Simulation summary

[HSE06+D3(BJ)] BiInTe3 in P-1, neutral Te vacancy (next to 1 In), 30-atom supercell, referenced to the pure elements (remark: doubtful: it includes the strain energy of another functional's geometry): defect formation energy = 1.1 eV
[hybrid DFT (HSE06)] LaBSiO5 stillwellite in P31, neutral Si self-interstitial, 24-atom supercell, referenced to the pure elements: defect formation energy = 5.5 eV
[WC] VHf2TaC4 in R-3m, neutral vanadium vacancy, supercell of 32 atoms: density of states within about 0.4 eV of the Fermi level = 0.316 states/eV per atom
[DFT (PBEsol)] MnFe2PdNi2 in P4/mmm, (110) surface, 7.4 Å film: surface energy = 2.3 J/m2